First-principles data

rev-vdW-DF2 predicts that CH3C/Ru(10-15) has a shortest C-Ru distance (adsorbate C, surface Ru) of 2.14 Å, an intra-adsorbate C–C bond length of 1.52 Å and a maximum C–H bond distance in the adsorbate of 1.11 Å.